Simulation summary

DFT-r2SCAN gives SrLa₂O₄ (space group Fd3̄m) a bulk modulus of 95 GPa.
DFT-r2SCAN predicts that Nb₄CuGe₃ (space group I4/mcm) has a bulk modulus of 181 GPa.
DFT (LDA) predicts that NbPt₇B (space group P4/mcc) has a bulk modulus of 269 GPa.
DFT-r2SCAN predicts that Cu₂₁Mn₃Si₃O₁₂(PO₄)₅ (space group P1) has a bulk modulus of 72 GPa.